Calculated properties

We ran r2SCAN-D4//ωB97X-D3(BJ) on the gas-phase conversion of MoCl5 to Mo(CH3O)Cl4 via protonolysis by CH3OH with release of HCl (remark: the same calculation in ωB97M-V missed its lab check on activation energies) and found that its enthalpy of the doublet transition state relative to the separated reactants at 298 K is -15.7 kJ mol⁻¹.